Calculations on SrZnAl (space group P-6m2) with r2SCAN yield a wavelength (dip in reflectance) of 480 nm and a reflectance (dip in reflectance) of 26 %.